First-principles data

formula; symmetry; theory; theoretical density [g/cm^3]; energy relative to the most stable decomposition products [meV per atom]; crystal binding energy relative to isolated atoms [eV/atom]
RbNa2VO4; I-42m, No. 121; DFT (r2SCAN); 3.27; 8; 4.72